Crystal, Space group, System, Functional, Remark, Result
BaCa3Zr2Ti2O12, R3m, -, rigid-ion Morse (force field), -, cell volume per atom 13.0 Å^3/atom
LaPdGe2Si, I4mm, "(100) facet, 4.4 Å thick film", DFT-HSE06, -, work function Φ 4.28 eV
Ti2In5, P4/mbm, "Ag substituting for In (site 1 of 2), 1 in 20", r2SCAN+SOC, doubtful: it includes the strain energy of another functional's geometry, substitution energy E_sub 0.61 eV
K2RuCl4Br2, I4/mmm, "(101) facet, 11.4 Å thick film", TM, doubtful: it includes the strain energy of another functional's geometry, surface energy σ 0.11 J m-2
monoclinic LaTaO4, -, "tin incorporated on the tantalum sublattice, 1 out of 4", DFT (LDA), -, total spin magnetic moment of the cell 0.983 μ_B; highest spin moment of any atom 0.137 μ_B
Ta2VN3, P-6m2, "fluorine incorporated on the nitrogen sublattice (next to 6 Ta), 1 out of 12", optPBE-vdW, -, N(E) within ~0.4 eV of EF 0.320 states/eV per atom
Mg2CoZn3, R-3m, "neutral zinc antisite on the magnesium site, cell size N_atoms = 24", PBEsol+DMFT, -, largest screened d-shell local moment in the paramagnetic phase 0.253 μ_B; instantaneous d-shell moment (maximum over sites) 1.332 μ_B
Fe5Ni7, C2/m, "(100) facet, 5.3 Å thick film", PBEsol+SOC, -, N(E) within ~0.2 eV of EF 1.117 states/eV per atom; highest spin moment of any atom 2.943 μ_B; largest magnitude of the atomic orbital moment μL 0.067 μ_B
KAuCl2, C2/m, -, DFT-r2SCAN, -, heat of formation -1.25 eV/atom
ordered Hg0.25Zn0.75Se, Pmn2_1, "chlorine incorporated on the selenium sublattice (site 1 of 3), 1 out of 16", DFT (LDA), -, calculated max. energy gap near EF 0.494 eV; calculated energy gap between occupied and unoccupied states 0.000 eV
Zr5Pb3As, P6_3/mcm, "neutral vacant lead site, 36 atoms per supercell, pure elements as reference", AM05, doubtful: it includes the strain energy of another functional's geometry, formation enthalpy 3.66 eV
Ag2TeSe4, Pbam, "vanadium incorporated on the tellurium sublattice, 1 out of 4", MACE-MPA-0 (machine-learned potential), -, substitution energy E_sub -1.65 eV
Co21NiPt2, Immm, -, EAM (force field), -, vt (polycrystal) 2.379 km s⁻¹; Debye temperature derived from elastic moduli 354.5 K
NiCu5, P-3m1, -, mBEEF, -, magnetic moment per atom 0.07 Bohr magnetons per atom
Ta3B4, Immm, "Ca substituting for Ta (7-fold site), 1 in 15", MACE-MPA-0 (machine-learned potential), -, substitution energy E_sub 2.96 eV
PuIn, P4/mmm, -, BLYP, -, N(E) within ~0.2 eV of EF 2.264 states/eV per atom; mean carrier speed at the Fermi energy 1.788 10⁵ m/s; degree of spin polarisation around EF 79.25 %; highest spin moment of any atom 5.471 μ_B
WCoNi2, I-4m2, "neutral vacant cobalt site, 32 atoms per supercell, pure elements as reference", r2SCAN-L, doubtful: it includes the strain energy of another functional's geometry, formation enthalpy 1.80 eV
Li2CdSiTe2Se2, C2, -, DFT (LDA), -, directional harmonic mean hole mass ⟨1/mh*⟩⁻¹ 1.192 mₑ; modulus of rigidity (Hill average) 13.20 GPa; VRH Young's modulus 35.40 GPa; maximum zone-centre phonon frequency ω_max of the modelled cell 428.4 cm-1; formation energy referenced to the I-42m phases of Li2CdSiSe4 and Li2CdSiTe4 2.633 meV/atom; Poisson's ratio (Voigt–Reuss–Hill average) 0.341
IrAl2O6, P4_2/mnm, "mercury incorporated on the aluminum sublattice, 1 out of 8", DFT (LDA), -, N(E) within ~0.4 eV of EF 0.434 states/eV per atom
ordered Ge0.6Si0.4, I-4m2, "aluminum incorporated on the silicon sublattice (site 1 of 2), 1 out of 20", DFT-PBEsol, -, substitution energy E_sub 0.44 eV
W2NiIr3Co2, Pm, -, AM05, -, N(E) within ~0.4 eV of EF 0.767 states/eV per atom
NaAgCdSe2, P3m1, "(11-20) facet, 6.5 Å thick film", DFT-r2SCAN, -, VBM depth below vacuum 5.04 eV
Pd3Al, P4/mbm, -, DFT-r2SCAN, -, N(E) within ~0.4 eV of EF 0.575 states/eV per atom
Ta5Pt, C2/m, "(100) facet, 14.4 Å thick film", DFT-r2SCAN, -, calculated energy band gap 0.00 eV